First-principles data

lithium aluminium oxide (I4̄2d, #122) | HSE06+BSE | binding energy of the lowest direct exciton 0.944 eV | energy of the lowest bright exciton 6.226 eV | refractive index at 589 nm with excitons 1.704; vs measured: LiAlO2 (phase not stated): refractive index = 1.6223 (at 589 nm, middle principal value)
SnGe₄C (I4̄m2, #119) | r2SCAN+rVV10 | calculated band gap 0.00 eV
TlAsF6 (R-3), +3% biaxial strain in the (11-20) plane, other dimensions held | PET-OMat-S (machine-learned potential) | energy relative to the unstrained cell 2.542 meV/atom | mean in-plane stress, positive in tension 0.755 GPa
Pt₃In (I4/mmm, #139) | WC | calculated band gap 0.00 eV; vs measured: Pt3In (Cu3Au type, Pm-3m): band gap = 0 eV (a metal, no gap)
ZrAgZn (P6̄m2, #187) | DFT-PBEsol | mean Fermi velocity 4.104 10⁵ m/s | Drude plasma energy (mean over directions) 4.566 eV | Drude plasma energy (in the basal plane) 2.757 eV | Drude plasma energy (along c) 6.879 eV | resistivity times mean free path, ρλ (mean over directions) 12.43 10⁻¹⁶ Ω m² | resistivity times mean free path, ρλ (in the basal plane) 28.33 10⁻¹⁶ Ω m²
NaLi₂Zr₃Rh₃Sn₃ (Imm2, #44), at 12 GPa | DFT-HSE06 | lowest optical phonon at the zone centre (negative if imaginary) 113.5 cm⁻¹
vulcanite cupric telluride, +4.5% biaxial strain in the (001) plane, other dimensions held | r2SCAN+rVV10 | mean Fermi velocity 6.413 10⁵ m/s | energy relative to the unstrained cell 25.02 meV/atom | mean in-plane stress, positive in tension 3.450 GPa
K₂SnSTe₂ (P3m1, #156) | WC | calculated band gap 0.00 eV
Ti₃Cu₄ (I4/mmm, #139), +2% biaxial strain in the (001) plane, other dimensions held | EAM (force field) (remark: doubtful: it relaxed to a cell whose proportions differ from the given one's by over 8%) | energy relative to the unstrained cell 7.586 meV/atom | mean in-plane stress, positive in tension 3.910 GPa
Ti₃Sn₂S₅Se₅ (P3m1, #156), at 8 GPa | r2SCAN+D3(BJ) | density of states within about 0.4 eV of the Fermi level 0.225 states/eV per atom
AlAsO4 (I-4) | DFT-HSE06 | calculated smallest direct gap 6.510 eV
Ni₅Pb (R32, #155) | DFT-PBEsol | elastic constant C13 125.8 GPa | elastic constant C33 297.4 GPa | elastic constant C44 48.79 GPa | largest spin moment on one atom 0.159 μB | Poisson's ratio (Hill average) 0.358 | longitudinal speed of sound in a polycrystal 4.812 km/s